Computed values

Ge<sub>Al</sub>-Ca<sub>Al</sub> in alpha-Al<sub>2</sub>O<sub>3</sub> (space group R-3c) (charge +2, spin 1, about C1 symmetry, nucleus: O with 3 Al at 1.86 to 1.94 Å, 1 O at 2.13 Å and 1 Ca at 2.15 Å, 5.82 Å from the atom with the most spin) was studied in PBEsol on HSE06 geometries, where its a<sub>iso</sub>(¹⁷O) equals -22.5 MHz, its ¹⁷O anisotropic hfi parameter (A∥ − a)/2 equals -29.9 MHz, its C<sub>Q</sub>(¹⁷O) equals -5.04 MHz and its N↑ − N↓ in the atom's Voronoi cell equals 0.370 electrons.